Simulation summary

Crystal; Space group; Functional; B_0 [GPa]
YIn₂; I4₁/amd, tetragonal; r2SCAN; 59